First-principles data

a mean-field microkinetic model on RPBE//rev-vdW-DF2 (worse than guessing on published processes) gives thermal ALD of Mo on Mo(110) from MoI4, then CH3CH2I, then H2 (doses: 10 Pa for 2 s then 100 Pa for 10 s then 100 Pa for 10 s, with 5 s purges) (remark: this model missed its lab check; no growth of Mo; that may be false, as this functional puts deposition too far uphill) a net per-cycle Mo growth at 100 °C of 0.0058 atoms/nm².